DFT results

## Mg₃Ir₂PtIn₃ in P-62m, #189, neutral N interstitial, 27-atom cell
HISS results
density of states within about 0.4 eV of the Fermi energy: 0.312 states/eV per atom

## Ag₈Ga in I4/mmm, #139, neutral H interstitial, 27-atom cell
r2SCAN-L results
density of states within about 0.4 eV of the Fermi energy: 0.257 states/eV per atom

## WMo2Al in P42/mmc, Re substituting for W, 1 in 8
optB88-vdW results
density of states within about 0.4 eV of the Fermi energy: 0.451 states/eV per atom

## tantalum disilicide (TaSi₂) in P3₁12, #151, Co replacing Ta, 1 in 9
HSE06 results
density of states within about 0.4 eV of the Fermi energy: 0.236 states/eV per atom

## Rh₃Cu in I4/mmm, #139
r2SCAN+SOC results
density of states within about 0.4 eV of the Fermi energy: 1.149 states/eV per atom

## NaCl-type plutonium monobismuthide, La replacing Pu, 1 in 16
PBEsol results
density of states within about 0.4 eV of the Fermi energy: 3.635 states/eV per atom
spin polarization P close to the Fermi level: 92.44 %
total spin magnetic moment of the cell: 76.16 Bohr magnetons
maximum local spin moment: 4.960 Bohr magnetons

## Hf₃Pd₃Zn₂ in P6₃/mcm, #193, In replacing Zn, 1 in 8
HSEsol results
remark: doubtful: the average over energy may be far from the value at the Fermi level itself, and can even change the other way
density of states within about 0.4 eV of the Fermi energy: 0.488 states/eV per atom

## La₂Ru₂Cd in Immm, #71
PBEsol results
density of states within about 0.4 eV of the Fermi energy: 0.835 states/eV per atom

## Pt7Al in Fm-3m, neutral Al vacancy, 32-atom cell
PBEsol results
density of states within about 0.4 eV of the Fermi energy: 1.006 states/eV per atom

## Zn₃Al₄Ga in R-3m, #166
r2SCAN results
density of states within about 0.4 eV of the Fermi energy: 0.316 states/eV per atom
Young's modulus (Voigt–Reuss–Hill average): 66.99 GPa
elastic stiffness c11: 108.1 GPa
elastic stiffness c12: 58.88 GPa
elastic stiffness c13: 82.86 GPa

## Pd2SnTe3Se3 in Cm, neutral H interstitial, 27-atom cell
HSE06 results
density of states within about 0.4 eV of the Fermi energy: 0.350 states/eV per atom

## FeNi₂ in P-62m, #189
HSE06 results
remark: doubtful: the cells may be in different spin or electronic states, so their differences needn't come from the stated change
density of states within about 0.4 eV of the Fermi energy: 0.335 states/eV per atom
spin polarization P close to the Fermi level: -33.57 %
maximum local spin moment: 3.258 Bohr magnetons

## Zr₅NbBC₄ in C2/m, #12
r2SCAN+SOC results
density of states within about 0.4 eV of the Fermi energy: 0.306 states/eV per atom

## Mg₃Pt₁₂Ge in P4/mmm, #123, neutral Mg-on-Pt antisite (site 3 of 5), 32-atom cell
r2SCAN+D3(BJ)-ATM results
density of states within about 0.4 eV of the Fermi energy: 0.602 states/eV per atom

## NiPt in C2/m, #12, neutral Ni vacancy (next to 4 Ni and 8 Pt), 32-atom cell
r2SCAN+rVV10 results
density of states within about 0.4 eV of the Fermi energy: 1.047 states/eV per atom
spin polarization P close to the Fermi level: -48.58 %
total spin magnetic moment of the cell: 18.15 Bohr magnetons
maximum local spin moment: 1.058 Bohr magnetons

## Zr₂AgS₄ in I4₁/amd, #141
HSE06 results
density of states within about 0.4 eV of the Fermi energy: 0.345 states/eV per atom

## Co₃Cu₃S₈ in R-3m, #166
SOGGA results
density of states within about 0.4 eV of the Fermi energy: 0.613 states/eV per atom

## TaMo2S3Se3 in Cm, neutral Ta-on-Mo antisite (next to 1 S and 5 Se), 27-atom cell
rVV10 results
density of states within about 0.4 eV of the Fermi energy: 0.460 states/eV per atom

## Nb2Ir2In in P4/mbm, Sn substituting for In, 1 in 6
r2SCAN+D3(BJ) results
density of states within about 0.4 eV of the Fermi energy: 0.482 states/eV per atom

## LuB₂C in Pbam, #55
HSE06 results
density of states within about 0.4 eV of the Fermi energy: 0.143 states/eV per atom

## niobium monoxide (NbO) in Pm-3m, #221
WC results
density of states within about 0.4 eV of the Fermi energy: 0.418 states/eV per atom

## WAs2 in C2/m, N substituting for As (6-fold site), 1 in 24
r2SCAN results
density of states within about 0.4 eV of the Fermi energy: 0.383 states/eV per atom

## Ta3HfO8 in Pmmm
r2SCAN results
density of states within about 0.4 eV of the Fermi energy: 0.373 states/eV per atom

## Ti4Zr2C5 in C2/m, Nb substituting for Zr, 1 in 6
TM results
density of states within about 0.4 eV of the Fermi energy: 0.458 states/eV per atom

## Mg10Zn2Sc in P-1, far pair
r2SCAN+rVV10 results
density of states within about 0.4 eV of the Fermi energy: 0.383 states/eV per atom
E(pair) − E(isolated defects): -0.076 eV

## Yb₂MnS₄ in Fd-3m, #227
mTASK results
remark: 4f moments left out
density of states within about 0.4 eV of the Fermi energy: 0.000 states/eV per atom
maximum local spin moment: 4.501 Bohr magnetons

## Hf2Zr3C5 in C2/m, O substituting for C (next to 4 Hf and 2 Zr), 1 in 15
v2-sregTM results
density of states within about 0.4 eV of the Fermi energy: 0.155 states/eV per atom

## CoAu₂CuSn₄ in P3m1, #156, neutral Sn vacancy (next to 3 Au and 3 Cu), 32-atom cell
PBEsol results
density of states within about 0.4 eV of the Fermi energy: 0.544 states/eV per atom

## BaVNiAs₂ in I-4m2, #119, Co replacing Ni, 1 in 5
PBEsol results
density of states within about 0.4 eV of the Fermi energy: 0.653 states/eV per atom
spin polarization P close to the Fermi level: 35.38 %
total spin magnetic moment of the cell: 4.461 Bohr magnetons
maximum local spin moment: 0.987 Bohr magnetons

## TaNbMoRh in F-43m, #216
HSE06 results
density of states within about 0.4 eV of the Fermi energy: 0.732 states/eV per atom

## Cu₂Al₃ in P-3m1, #164
optB88-vdW results
density of states within about 0.4 eV of the Fermi energy: 0.276 states/eV per atom

## Pt4Cu3 in R3, neutral Pt vacancy (site 2 of 2), 28-atom cell
PBEsol results
density of states within about 0.4 eV of the Fermi energy: 0.811 states/eV per atom